Simulation summary

With MS2, we obtain for Hf2NTe (space group Pmm2) a calculated energy band gap of 0.00 eV.